amorphous InGaZnO4 cooled from the melt at 3 K/ps, H atom (neighbours In at 1.80 Å (which has 5 O), Zn at 1.94 Å (4 O), Zn at 2.12 Å (4 O); nearest O at 2.17 and 2.44 Å) at interstitial H (charge -1; as H on metal; nearest metals In at 1.8 Å, Zn at 1.9 Å, Zn at 2.1 Å, Zn at 2.3 Å and In at 3.2 Å) | r2SCAN meta-GGA (remark: such values missed their lab check, which had only other elements; a learned potential made the glass; usually not the lowest form at this charge; includes a lasting rearrangement of the glass; the sign means little, as η is near 1) | quadrupole coupling C_Q of ²H 0.035 MHz | field-gradient asymmetry η 0.86
amorphous In-Ga oxide (In:Ga = 1:1), H atom (neighbours Ga at 1.69 Å (which has 4 O), In at 2.05 Å (5 O); nearest O at 2.56 and 2.75 Å) at an O vacancy holding one H (charge +1; as H on metal; the missing O was bonded to 3 In and 1 Ga; nearest metals Ga at 1.8 Å, In at 2.3 Å, In at 2.4 Å, Ga at 3.2 Å and In at 3.3 Å) | HSE06 on r²SCAN geometries (remark: such values missed their lab check, which had only other elements; a learned potential made the glass) | quadrupole coupling C_Q of ²H 0.060 MHz | field-gradient asymmetry η 0.23
amorphous mixed oxide of indium, gallium and zinc in the atomic proportions 2:1:1, H atom (neighbours Zn at 1.65 Å (which has 3 O), In at 1.82 Å (5 O); nearest O at 2.60 and 2.73 Å) at an O vacancy holding one H (charge -1; as H on metal; the missing O was bonded to 1 In, 1 Ga and 2 Zn; nearest metals In at 1.8 Å, Zn at 2.0 Å, Zn at 2.3 Å, Ga at 2.7 Å and Ga at 3.5 Å) | LAK on r²SCAN geometries (remark: such values missed their lab check, which had only other elements; a learned potential made the glass; it may ionize in a larger cell; metals trap two of the electrons, and in HSE06 such forms are almost never as stable as charge +1) | quadrupole coupling C_Q of ²H 0.095 MHz | field-gradient asymmetry η 0.01
amorphous mixed oxide of indium, gallium and zinc in the atomic proportions 3:1:1, H atom (neighbours Ga at 1.67 Å (which has 4 O), In at 2.03 Å (5 O); nearest O at 2.50 and 2.64 Å) at an O vacancy holding two H (charge +2; as one H on metal and a hydroxyl; the missing O was bonded to 3 In and 1 Ga; nearest metals Ga at 1.7 Å, In at 2.3 Å, In at 2.6 Å, In at 2.9 Å and In at 3.3 Å) | LAK on r²SCAN geometries (remark: such values missed their lab check, which had only other elements; a learned potential made the glass) | quadrupole coupling C_Q of ²H 0.061 MHz | field-gradient asymmetry η 0.29
amorphous mixed oxide of indium, gallium and zinc in the atomic proportions 10:1:1, H atom (of a hydroxyl; nearest O at 0.982 and 1.83 Å; its O has In at 2.18 Å (which has 5 O), In at 2.19 Å (5 O)) at interstitial H (charge +1; as a hydroxyl; nearest metals In at 2.6 Å, In at 2.6 Å, In at 3.0 Å, In at 3.1 Å and In at 3.2 Å) | r2SCAN meta-GGA (remark: such values missed their lab check, which had only other elements; a learned potential made the glass; includes a lasting rearrangement of the glass) | quadrupole coupling C_Q of ²H 0.241 MHz | field-gradient asymmetry η 0.08
amorphous In-Zn oxide (In:Zn = 1:2), H atom (neighbours Zn at 1.61 Å (which has 3 O), Zn at 1.76 Å (3 O); nearest O at 2.76 and 2.77 Å) at an O vacancy holding one H (charge +1; as H on metal; the missing O was bonded to 1 In and 3 Zn; nearest metals Zn at 1.6 Å, Zn at 2.3 Å, In at 2.3 Å, Zn at 2.9 Å and Zn at 3.6 Å) | HSE06 on r²SCAN geometries (remark: such values missed their lab check, which had only other elements; a learned potential made the glass; includes a lasting rearrangement of the glass; the sign means little, as η is near 1) | quadrupole coupling C_Q of ²H -0.048 MHz | field-gradient asymmetry η 0.98
amorphous mixed oxide of indium, gallium and zinc in the atomic proportions 4:2:3, H atom (neighbours Zn at 1.70 Å (which has 3 O), Zn at 1.75 Å (3 O), In at 2.39 Å (5 O); nearest O at 2.67 and 2.76 Å) at interstitial H (charge -1; as H on metal; nearest metals Zn at 1.7 Å, Zn at 1.8 Å, In at 2.4 Å, In at 3.2 Å and Ga at 3.2 Å) | HSE06 on r²SCAN geometries (remark: such values missed their lab check, which had only other elements; a learned potential made the glass; usually not the lowest form at this charge; includes a lasting rearrangement of the glass) | quadrupole coupling C_Q of ²H 0.051 MHz | field-gradient asymmetry η 0.64
amorphous In-Ga-Zn oxide (In:Ga:Zn = 1:3:2), H atom (neighbours Ga at 1.71 Å (which has 4 O), Zn at 1.72 Å (3 O); nearest O at 2.65 and 2.73 Å) at an O vacancy holding one H (charge +1; as H on metal; the missing O was bonded to 1 In, 1 Ga and 1 Zn; nearest metals Zn at 1.7 Å, Ga at 2.0 Å, In at 2.6 Å, Ga at 3.1 Å and Ga at 3.2 Å) | r2SCAN meta-GGA (remark: such values missed their lab check, which had only other elements; a learned potential made the glass) | quadrupole coupling C_Q of ²H 0.066 MHz | field-gradient asymmetry η 0.31
amorphous Ga-Zn oxide (Ga:Zn = 1:2), H atom (neighbours Ga at 1.68 Å (which has 3 O), Zn at 1.71 Å (3 O); nearest O at 2.71 and 2.84 Å) at an O vacancy holding one H (charge -1; as H on metal; the missing O was bonded to 2 Ga and 1 Zn; nearest metals Zn at 1.6 Å, Ga at 1.8 Å, Zn at 3.0 Å, Ga at 3.2 Å and Zn at 3.3 Å) | LAK on r²SCAN geometries (remark: such values missed their lab check, which had only other elements; a learned potential made the glass; metals trap two of the electrons, and in HSE06 such forms are almost never as stable as charge +1) | quadrupole coupling C_Q of ²H 0.083 MHz | field-gradient asymmetry η 0.13
amorphous oxide of In and Zn in the atomic ratio 1:5, H atom (of a hydroxyl; nearest O at 0.977 and 2.88 Å; its O has Zn at 2.01 Å (which has 4 O), Zn at 2.03 Å (4 O), Zn at 2.10 Å (4 O)) at interstitial H (charge -1; as a hydroxyl; nearest metals In at 2.3 Å, Zn at 2.4 Å, Zn at 2.5 Å, Zn at 2.5 Å and Zn at 2.6 Å) | r2SCAN meta-GGA (remark: such values missed their lab check, which had only other elements; a learned potential made the glass; metals trap two of the electrons, and in HSE06 such forms are almost never as stable as charge +1) | quadrupole coupling C_Q of ²H 0.262 MHz | field-gradient asymmetry η 0.04
amorphous mixed oxide of indium, gallium and zinc in the atomic proportions 4:1:1, H atom (neighbours In at 1.85 Å (which has 5 O), In at 1.97 Å (5 O); nearest O at 2.46 and 2.50 Å) at an O vacancy holding one H (charge -1; as H on metal; the missing O was bonded to 4 In; nearest metals Ga at 1.7 Å, In at 1.7 Å, In at 1.8 Å, In at 3.2 Å and Zn at 3.6 Å) | LAK on r²SCAN geometries (remark: such values missed their lab check, which had only other elements; a learned potential made the glass; it may ionize in a larger cell; metals trap two of the electrons, and in HSE06 such forms are almost never as stable as charge +1) | quadrupole coupling C_Q of ²H 0.063 MHz | field-gradient asymmetry η 0.05
amorphous mixed oxide of indium, gallium and zinc in the atomic proportions 2:1:2, H atom (neighbours Ga at 1.74 Å (which has 4 O), Ga at 1.76 Å (4 O); nearest O at 2.35 and 2.40 Å) at interstitial H (charge -1; as H on metal; nearest metals Ga at 1.7 Å, Ga at 1.8 Å, In at 2.7 Å, Zn at 3.0 Å and Ga at 3.3 Å) | LAK on r²SCAN geometries (remark: such values missed their lab check, which had only other elements; a learned potential made the glass; usually not the lowest form at this charge) | quadrupole coupling C_Q of ²H -0.046 MHz | field-gradient asymmetry η 0.85
amorphous In-Ga-Zn oxide (In:Ga:Zn = 5:1:6), H atom (of a hydroxyl; nearest O at 0.988 and 1.82 Å; its O has Zn at 2.03 Å (which has 4 O), In at 2.29 Å (5 O)) at interstitial H (charge -1; as a hydroxyl; nearest metals In at 2.6 Å, Zn at 2.6 Å, In at 2.7 Å, Zn at 2.7 Å and In at 2.8 Å) | LAK on r²SCAN geometries (remark: such values missed their lab check, which had only other elements; a learned potential made the glass; the structure isn't a minimum in HSE06; it may ionize in a larger cell; metals trap two of the electrons, and in HSE06 such forms are almost never as stable as charge +1) | quadrupole coupling C_Q of ²H 0.223 MHz | field-gradient asymmetry η 0.02
amorphous mixed oxide of indium, gallium and zinc in the atomic proportions 1:4:1, H atom (of a hydroxyl; nearest O at 0.994 and 1.70 Å; its O has Ga at 1.86 Å (which has 4 O), In at 2.11 Å (5 O)) at interstitial H (charge -1; as a hydroxyl; nearest metals Ga at 2.4 Å, In at 2.4 Å, Ga at 2.6 Å, Ga at 2.7 Å and Ga at 3.3 Å) | HSE06 on r²SCAN geometries (remark: such values missed their lab check, which had only other elements; a learned potential made the glass; metals trap two of the electrons, and in HSE06 such forms are almost never as stable as charge +1; includes a lasting rearrangement of the glass) | quadrupole coupling C_Q of ²H 0.209 MHz | field-gradient asymmetry η 0.13
amorphous oxide of In and Zn in the atomic ratio 5:1, H atom (neighbours In at 1.82 Å (which has 5 O); nearest O at 2.59 and 2.65 Å) at interstitial H (charge -1; as H on metal; nearest metals In at 1.8 Å, In at 2.6 Å, In at 2.7 Å, In at 3.0 Å and In at 3.1 Å) | r2SCAN meta-GGA (remark: such values missed their lab check, which had only other elements; a learned potential made the glass; usually not the lowest form at this charge) | quadrupole coupling C_Q of ²H 0.044 MHz | field-gradient asymmetry η 0.11
amorphous In-Zn oxide (In:Zn = 1:3), H atom (of a hydroxyl; nearest O at 0.988 and 2.70 Å; its O has Zn at 2.07 Å (which has 4 O), Zn at 2.13 Å (4 O), Zn at 2.24 Å (4 O)) at interstitial H (charge -1; as a hydroxyl; nearest metals Zn at 2.2 Å, Zn at 2.4 Å, Zn at 2.4 Å, Zn at 2.4 Å and Zn at 2.4 Å) | LAK on r²SCAN geometries (remark: such values missed their lab check, which had only other elements; a learned potential made the glass; it may ionize in a larger cell; metals trap two of the electrons, and in HSE06 such forms are almost never as stable as charge +1) | quadrupole coupling C_Q of ²H 0.237 MHz | field-gradient asymmetry η 0.02
amorphous In-Ga-Zn oxide (In:Ga:Zn = 3:1:2), H atom (of a hydroxyl; nearest O at 0.975 and 2.06 Å; its O has Ga at 1.94 Å (which has 5 O), In at 2.26 Å (7 O)) at interstitial H (charge -1; as a hydroxyl; nearest metals Ga at 2.4 Å, In at 2.6 Å, Zn at 2.7 Å, In at 2.7 Å and In at 2.9 Å) | LAK on r²SCAN geometries (remark: such values missed their lab check, which had only other elements; a learned potential made the glass; metals trap two of the electrons, and in HSE06 such forms are almost never as stable as charge +1; includes a lasting rearrangement of the glass) | quadrupole coupling C_Q of ²H 0.263 MHz | field-gradient asymmetry η 0.07
amorphous mixed oxide of indium, gallium and zinc in the atomic proportions 1:1:4, H atom (neighbours Zn at 1.68 Å (which has 3 O), Zn at 1.72 Å (3 O); nearest O at 2.83 and 2.93 Å) at an O vacancy holding one H (charge -1; as H on metal; the missing O was bonded to 1 In and 2 Zn; nearest metals Zn at 1.9 Å, Zn at 1.9 Å, In at 2.5 Å, Zn at 3.0 Å and Ga at 3.1 Å) | r2SCAN meta-GGA (remark: such values missed their lab check, which had only other elements; a learned potential made the glass; metals trap two of the electrons, and in HSE06 such forms are almost never as stable as charge +1; includes a lasting rearrangement of the glass) | quadrupole coupling C_Q of ²H 0.048 MHz | field-gradient asymmetry η 0.73
In2O3 in the amorphous state, H atom (neighbours In at 1.83 Å (which has 5 O), In at 1.86 Å (4 O); nearest O at 2.43 and 2.75 Å; H at 2.09 Å) at an O vacancy holding two H (charge 0; as two H on metals; the missing O was bonded to 4 In; nearest metals In at 1.8 Å, In at 2.4 Å, In at 2.5 Å, In at 3.1 Å and In at 3.7 Å) | r2SCAN meta-GGA (remark: such values missed their lab check, which had only other elements; a learned potential made the glass) | quadrupole coupling C_Q of ²H 0.068 MHz | field-gradient asymmetry η 0.28
amorphous oxide of In and Zn in the atomic ratio 1:1, H atom (neighbours In at 1.83 Å (which has 4 O), In at 1.98 Å (5 O); nearest O at 2.44 and 2.54 Å) at an O vacancy holding two H (charge 0; as two H on metals; the missing O was bonded to 4 In; nearest metals In at 2.1 Å, In at 2.1 Å, In at 2.3 Å, In at 2.5 Å and In at 3.5 Å) | LAK on r²SCAN geometries (remark: such values missed their lab check, which had only other elements; a learned potential made the glass; includes a lasting rearrangement of the glass) | quadrupole coupling C_Q of ²H 0.068 MHz | field-gradient asymmetry η 0.13
amorphous mixed oxide of indium, gallium and zinc in the atomic proportions 5:1:3, H atom (neighbours In at 1.78 Å (which has 6 O), In at 2.06 Å (5 O); nearest O at 2.39 and 2.47 Å) at interstitial H (charge -1; as H on metal; nearest metals In at 1.8 Å, In at 2.1 Å, Zn at 2.3 Å, In at 3.2 Å and In at 3.3 Å) | LAK on r²SCAN geometries (remark: such values missed their lab check, which had only other elements; a learned potential made the glass; usually not the lowest form at this charge; includes a lasting rearrangement of the glass) | quadrupole coupling C_Q of ²H 0.073 MHz | field-gradient asymmetry η 0.19
amorphous mixed oxide of indium, gallium and zinc in the atomic proportions 1:2:1, H atom (neighbours Ga at 1.58 Å (which has 3 O), Zn at 2.05 Å (4 O); nearest O at 2.40 and 2.52 Å) at interstitial H (charge -1; as H on metal; nearest metals Ga at 1.6 Å, Zn at 2.1 Å, Ga at 2.7 Å, Ga at 3.1 Å and Ga at 3.2 Å) | HSE06 on r²SCAN geometries (remark: such values missed their lab check, which had only other elements; a learned potential made the glass; usually not the lowest form at this charge; includes a lasting rearrangement of the glass) | quadrupole coupling C_Q of ²H 0.073 MHz | field-gradient asymmetry η 0.21
amorphous In-Ga-Zn oxide (In:Ga:Zn = 1:3:6), H atom (of a hydroxyl; nearest O at 0.975 and 2.09 Å; its O has Ga at 1.98 Å (which has 4 O), Zn at 2.07 Å (5 O), Zn at 2.10 Å (4 O)) at interstitial H (charge -1; as a hydroxyl; nearest metals Ga at 2.4 Å, Zn at 2.5 Å, Zn at 2.6 Å, Zn at 2.7 Å and Ga at 2.9 Å) | r2SCAN meta-GGA (remark: such values missed their lab check, which had only other elements; a learned potential made the glass; metals trap two of the electrons, and in HSE06 such forms are almost never as stable as charge +1; includes a lasting rearrangement of the glass) | quadrupole coupling C_Q of ²H 0.270 MHz | field-gradient asymmetry η 0.04
amorphous In-Ga oxide (In:Ga = 2:1), H atom (neighbours In at 1.88 Å (which has 4 O), In at 1.92 Å (4 O); nearest O at 2.64 and 2.70 Å) at interstitial H (charge -1; as H on metal; nearest metals In at 1.9 Å, In at 1.9 Å, In at 2.8 Å, In at 3.0 Å and In at 3.3 Å) | r2SCAN meta-GGA (remark: such values missed their lab check, which had only other elements; a learned potential made the glass; usually not the lowest form at this charge; includes a lasting rearrangement of the glass) | quadrupole coupling C_Q of ²H 0.070 MHz | field-gradient asymmetry η 0.09